DFT results

formula & symmetry & system & functional & result & expt. \\
\hline
orthorhombic Fe$_{3}$O$_{4}$ & Amm2 & - & vdW-DF2 & mean density of states in a window of roughly ±0.4 eV centred on E$_{F}$ 0.657 states/eV per atom; maximum site-projected spin moment 3.518 μ_B & Fe3O4 (Fd-3m): ordered moment 3.7 μB (powder, for Fe, 298 K, B (octahedral) site, room temperature uncertain) \\
tetragonal MoPd$_{12}$Au$_{3}$ & P4/mmm & - & DFT (r2SCAN) & mean density of states in a window of roughly ±0.4 eV centred on E$_{F}$ 1.014 states/eV per atom & - \\
LuNi4Cd & F-43m & - & DFT (LDA) & mean density of states in a window of roughly ±0.4 eV centred on E$_{F}$ 0.870 states/eV per atom & - \\
rhombohedral Ti$_{4}$MoC$_{5}$ & R$\bar{3}$m & Sc$_\text{Ti}$ center (site 1 of 2), 1 of 16 replaced & DFT-PBEsol & mean density of states in a window of roughly ±0.4 eV centred on E$_{F}$ 0.254 states/eV per atom & - \\